r2SCAN meta-GGA run on HfAl2Ge (112) in I4/mmm finished: specific surface energy = 1.09 J/m^2
RPBE run on ErMn6Sn6 in P6/mmm, (0001) surface finished: specific surface energy = 0.77 J/m^2